Within B2GP-PLYP-D3(BJ)//ωB97X-D3(BJ), the gas-phase dissociative electron attachment e⁻ + LaH(OMe)2 → La(OMe)2⁻ + H (remark: not checked against measurements) is found to have an E_th (thermochemical, 0 K) of 2.03 eV.
An O atom (bonded to 3 In at 2.07 to 2.13 Å) in amorphous In-Ga-Zn-O (In:Ga:Zn = 1:1:2) (defect-free quenched configuration #2) was studied in LAK on r2SCAN geometries (remark: such values missed their lab check; a learned potential made the glass), where its ¹⁷O C_Q equals 2.39 MHz.
The reaction [C4H9S]* + Ta(NMe2)5 → NMe2* + [C4H9S]Ta(NMe2)4 (Ta(NMe2)5 = pentakis(dimethylamido)tantalum) at a full inhibitor layer of butanethiol (bound by BuSH → C4H9S* + ½ H2; 5.7 per nm²) on clean Ru(0001) (cell footprint 1.57 nm², gas pressure set to 10 Pa) was studied in transition-state theory on optB88-vdW//r2SCAN+rVV10 (remark: not checked against measurements; a surface atom is drawn up, over an unknown barrier; an inhibitor lifts off the surface, over an unknown barrier; from a constrained structure, not a true saddle; with estimated vibrations), where its log10 of the surface reaction rate constant relative to the adsorbed state, k in s⁻¹, T = 250 °C equals -66.6.
a bilayer of α-In2Se3-type In2S3 (fourfold side down) on α-In2Se3-type In2S3 (fourfold side up) in AcBbA AbBcA stacking (site letters run upward through the stack, cations lowercase and anions uppercase) was studied in HSE06-D3(BJ) on r2SCAN+rVV10 geometries (remark: not checked against measurements; a layer's own planes slip at some shifts, so it may keep its form only by symmetry; sensitive to the layer spacing, which this method didn't relax), where its energy referenced to the AcBbA BcCaB stacking sequence equals 130.26 meV per unit cell.